Simulation summary

crystal; space group; method; CBM effective mass [mₑ]
Au2CdSiTe4; No. 82; HSE; 0.05